compound & symmetry & system & functional & result \\
\hline
TiMo3Si2C6 & P3m1, no. 156 & +1.5% [0001] uniaxial strain & HISS+SOC & computed bandgap energy 0.00 eV \\
Ti4O & Pm-3m, no. 221 & keeping the Zr4O lattice & PBEsol & intrinsic resistivity at 300 K 93.7 μΩ-cm \\